Q: What does r2SCAN give for Sn substituting for As in Th3As4 in I-43d (1 in 16)?
A: The lattice parameter a is 8.937 Å, the ⟨d⟩ from the doped site to its 9 NNs is 3.218 Å and the relative change in volume per atom is 1.078 %.

Task: estimate the r2SCAN result for V<sub>2</sub>CSi in #194.
Answer: lattice parameter a 2.948 Å and unit cell dimension c 11.88 Å

Q: What does r2SCAN give for CaPd<sub>12</sub> in #191?
A: The lattice parameter a is 5.234 Å and the unit cell dimension c is 9.010 Å.

Task: estimate the r2SCAN result for Y<sub>15</sub>RuO<sub>24</sub> in #148.
Answer: lattice parameter a 14.89 Å and unit cell dimension c 9.156 Å

Q: What does r2SCAN give for CaPtPdGa2 in I-4m2?
A: The lattice parameter a is 4.205 Å and the unit cell dimension c is 10.54 Å.

Task: estimate the r2SCAN result for Ga<sub>2</sub>AlNAs<sub>2</sub> in #8.
Answer: lattice parameter a 12.36 Å, b lattice parameter 3.741 Å, unit cell dimension c 5.197 Å, ρ 5.018 g/cm^3, average distance from each atom to its closest neighbor 2.111 Å and angle between the a and c axes of the conventional cell 114.6 deg

Task: estimate the r2SCAN+D3(BJ) result for PdCo<sub>2</sub>Ta<sub>4</sub>Se<sub>12</sub> in #12.
Answer: lattice parameter a 13.07 Å, b lattice parameter 3.400 Å, unit cell dimension c 19.17 Å, ρ 7.799 g/cm^3, average distance from each atom to its closest neighbor 2.445 Å and angle between the a and c axes of the conventional cell 108.6 deg

Q: What does r2SCAN give for In<sub>Tl</sub> (next to 2 At and 4 Br) in Tl<sub>4</sub>Br<sub>3</sub>At in #65 (1 in 16)?
A: The lattice parameter a is 9.589 Å, the b lattice parameter is 13.63 Å, the unit cell dimension c is 4.829 Å, the ⟨d⟩ from the doped site to its 6 NNs is 3.391 Å and the relative change in volume per atom is -0.137 %.

Task: estimate the HSE06 result for Ta-site vanadium in Ta<sub>2</sub>SnO<sub>6</sub> in #15 (25% V).
Answer: lattice parameter a 17.04 Å, b lattice parameter 4.832 Å, unit cell dimension c 5.521 Å, ⟨d⟩ from the doped site to its 6 NNs 1.935 Å and relative change in volume per atom -2.855 %

Task: estimate the r2SCAN result for Ba<sub>2</sub>CuGe<sub>3</sub> in #69.
Answer: lattice parameter a 8.598 Å, b lattice parameter 10.01 Å and unit cell dimension c 14.89 Å

Task: estimate the r2SCAN result for MgPd<sub>2</sub>As in #62.
Answer: lattice parameter a 6.660 Å, b lattice parameter 7.120 Å, unit cell dimension c 5.616 Å, ρ 7.784 g/cm^3, average distance from each atom to its closest neighbor 2.559 Å and minimum interatomic distance 2.465 Å

Task: estimate the r2SCAN result for Au<sub>Sn</sub> in Ag<sub>2</sub>SnSiTe<sub>4</sub> in #42 (1 in 4).
Answer: lattice parameter a 8.561 Å, b lattice parameter 9.897 Å, unit cell dimension c 12.03 Å, ⟨d⟩ from the doped site to its 4 NNs 2.904 Å and relative change in volume per atom -0.553 %

Task: estimate the PBEsol result for Cl<sub>Se</sub> (next to 4 Cr) in MgCr<sub>5</sub>Se<sub>8</sub> in #119 (1 in 16).
Answer: lattice parameter a 7.444 Å, unit cell dimension c 10.55 Å, ⟨d⟩ from the doped site to its 4 NNs 2.537 Å and relative change in volume per atom 0.246 %

Task: estimate the r2SCAN result for NbW<sub>3</sub>Mo<sub>2</sub> in #74.
Answer: lattice parameter a 4.491 Å, b lattice parameter 9.555 Å, unit cell dimension c 9.010 Å, ρ 14.37 g/cm^3, average distance from each atom to its closest neighbor 2.730 Å and minimum interatomic distance 2.700 Å

Q: What does HSE06 give for GaAl<sub>2</sub>As<sub>2</sub>Sb in #44?
A: The lattice parameter a is 4.131 Å, the b lattice parameter is 12.39 Å, the unit cell dimension c is 5.831 Å, the ρ is 4.399 g/cm^3, the average distance from each atom to its closest neighbor is 2.491 Å and the minimum interatomic distance is 2.465 Å.

Q: What does r2SCAN give for Ga15CoN16 in Im-3m?
A: The lattice parameter a is 8.405 Å.

Q: What does HSE06 give for Ba<sub>3</sub>PbO<sub>5</sub> in #215?
A: The lattice parameter a is 5.757 Å, the ρ is 6.084 g/cm^3, the average distance from each atom to its closest neighbor is 2.348 Å and the Ba–neighbour distance averaged over the 6 closest atoms is 2.743 Å.

Task: estimate the r2SCAN result for K<sub>2</sub>MnI<sub>5</sub> in #107.
Answer: lattice parameter a 8.500 Å and unit cell dimension c 9.660 Å

Task: estimate the r2SCAN result for Ba<sub>2</sub>Rh in #164.
Answer: lattice parameter a 4.505 Å, unit cell dimension c 7.453 Å, ρ 4.786 g/cm^3, average distance from each atom to its closest neighbor 3.055 Å and minimum interatomic distance 3.055 Å

Task: estimate the r2SCAN result for Na<sub>Al</sub> (1-fold site) in rhombohedral Al<sub>4</sub>C<sub>3</sub> (6.25% Na).
Answer: lattice parameter a 3.355 Å, unit cell dimension c 25.26 Å, mean distance between the dopant and the closest atom 2.154 Å and relative change in volume per atom 2.319 %

Task: estimate the r2SCAN+D3(BJ) result for AgCN<sub>4</sub>H<sub>4</sub> in #2.
Answer: lattice parameter a 5.634 Å, b lattice parameter 5.952 Å and unit cell dimension c 6.344 Å

Q: What does r2SCAN give for P<sub>N</sub> in antiperovskite Cr<sub>3</sub>GaN (1 in 8)?
A: The lattice parameter a is 3.841 Å, the ⟨d⟩ from the doped site to its 6 NNs is 2.070 Å and the relative change in volume per atom is 3.756 %.

Experimentally, Nb3S4 (P63/m) has a = 9.583, c = 3.376 Å (hexagonal).
Q: What does r2SCAN give for Nb<sub>3</sub>S<sub>4</sub> in #176?
A: The lattice parameter a is 9.639 Å and the unit cell dimension c is 3.390 Å.

Q: What does r2SCAN give for Sn<sub>Sb</sub> in TiNb<sub>2</sub>Sb in #131 (1 in 8)?
A: The lattice parameter a is 5.252 Å, the unit cell dimension c is 5.277 Å, the ⟨d⟩ from the doped site to its 12 NNs is 2.953 Å and the relative change in volume per atom is 0.188 %.